Calculated properties

[r2SCAN+U] zinc manganese fluoride (ZnMnF6) (space group R-3): density = 4.16 g/cm^3, signed distance to the hull of all other phases (positive above) = -81 meV/atom
[the Boltzmann equation for a metal (on r2SCAN's electron-phonon coupling, with PBEsol's spin-orbit correction)] Au-Pb compound AuPb3 (space group I-42m): electron λ_mfp (300 K, r2SCAN, any SOC correction applied) = 1.6 nm, resistivity due to electron-phonon scattering at room temperature = 180.48 uOhm cm, 300 K resistivity of 8-nm-wide square nanowires from r2SCAN, corrected for spin-orbit interaction where applicable = 126.7 uOhm cm, Drude relaxation time at room temperature (r2SCAN, with any spin-orbit correction) = 2.8 fs, ratio of worst-direction to best-direction resistivity in r2SCAN, after any SOC correction = 2.24, minimum over directions of the phonon-limited resistivity ρ at room temperature (r2SCAN, with SOC correction if any) = 113.89 uOhm cm
[r²SCAN] manganese iron boride (Mn2FeB2) (space group P4/mbm), (211) facet: γ_surf = 2.70 J/m²
[GGA-PBEsol] titanium zinc oxide (Ti3ZnO) (space group P4/mbm): E_form = -1.24 eV per atom
[PBE0] corundum (aluminium oxide): clamped-ion dielectric permittivity ε(∞) = 3.03, lowest Γ-point optical vibrational wavenumber = 306 cm⁻¹, max. Gamma-point phonon frequency (incl. LO/TO splitting) = 912 cm⁻¹; vs experimental value: electronic permittivity = 3.1 (single crystal, 300 K)
[PBE0] barium gallium oxide (Ba2Ga6O11) (space group Pnnm): volume per atom = 13.6 Å³ per atom
[r²SCAN] CuGaTeS (space group Cc), (010) facet: γ_surf = 0.39 J/m²
[HSE06] zirconium niobium oxide (ZrNb3O6) (space group R-3): calculated smallest direct gap = 2.19 eV, calculated Eg (with SOC) = 1.93 eV